Calculated properties

Calculations on a sheet of TiPO3 with DFT (r2SCAN) yield a density of states at the Fermi level of 0.239 states/eV per atom, a spin polarisation near the Fermi level of -99.72 % and a largest spin moment on one atom of 0.646 μB. With rSCAN, we obtain for molybdenum mononitride [P6$_3$/mmc] (-1% equibiaxial strain in (0001)) a density of states at the Fermi level of 0.332 states/eV per atom. With DFT (r2SCAN), we obtain for fcc nickel a density of states at the Fermi level of 1.193 states/eV per atom, a mean Fermi velocity of 3.686 10⁵ m/s, a spin polarisation near the Fermi level of -76.87 %, a shear modulus (Hill average) of 111.1 GPa, a Young's modulus (Hill average) of 285.5 GPa and an elastic constant C11 of 315.0 GPa. As measured, it has a shear modulus of 77 GPa, a Young's modulus of 214 GPa (cold drawn) and a C11 of 246.5 GPa (single crystal, 293 K, adiabatic). With DFT-PBE, we obtain for CuZnInSb$_2$ [Pmmm] (at 6 GPa) (remark: doubtful) a density of states at the Fermi level of 0.399 states/eV per atom.